Computed values

formula & functional & remark & result \\
\hline
In_Mo in free-standing monolayer 2H-MoS₂ & rev-vdW-DF2 & a lower bound, as the guest's own compounds aren't counted; not checked against measurements & Mo-rich formation energy for charge state q = 0, with indium supplied from solid In 5.48 eV; S-rich formation energy for charge state q = 0, with indium supplied from solid In 2.81 eV \\
an adatom of Ge on free-standing monolayer 2H-WS2 & HSE06 & not checked against measurements & formation energy when neutral (from diamond-structure Ge) 2.96 eV \\
Au_W in free-standing monolayer 2H-WSe₂ & r2SCAN+rVV10 & not checked against measurements & charge-neutral formation energy from face-centered cubic gold and body-centered cubic tungsten 5.45 eV \\